Simulation summary

According to r2SCAN+rVV10 with HSE06 band edges, a Ni (001) coating on rock salt-structured KBr (001) has an electron barrier of 1.89 eV.

According to r2SCAN with HSE06 band edges, Si (110) with a ZrMo2 overlayer (remark: this method failed its lab check) has an electron barrier of 0.33 eV and a hole barrier of 0.79 eV.

According to r2SCAN with HSE06 band edges, Ga2AsSb (110) with a ZrSi2 overlayer (remark: this method failed a lab check: a barrier's change between two contacts on one III–V crystal; this method failed a lab check: a barrier's change between two nitrides or other such compounds on Si or Ge) has an electron barrier of -0.07 eV and a hole barrier of 0.48 eV.

According to r2SCAN+rVV10 with HSE06 band edges, P42/mnm IrO2(101) on C2/c Ba2ZnO3(001) (remark: this method failed a lab check: a barrier's change between two metals on one substrate) has an electron barrier of 2.72 eV and a hole barrier of 1.75 eV.

According to r2SCAN with HSE06 band edges, Pd3B on Ga2AsSb(110) (remark: this method failed its lab check) has an electron barrier of 0.24 eV and a hole barrier of 0.17 eV.

According to r2SCAN+rVV10 with HSE06 band edges, K(110) on HfO2(111) (baddeleyite structure) has an electron barrier of 0.49 eV.

At the r2SCAN with HSE06 band edges level, Si (001) with a WRh3 overlayer (remark: this method failed its lab check) shows an electron barrier of 0.61 eV and a hole barrier of 0.51 eV.

At the r2SCAN with HSE06 band edges level, ZnTe (001) with a W overlayer (remark: this method failed a lab check: a barrier's change between two contacts on one III–V crystal; this method failed a lab check: a barrier's change between two nitrides or other such compounds on Si or Ge) shows an electron barrier of 1.25 eV and a hole barrier of 0.71 eV.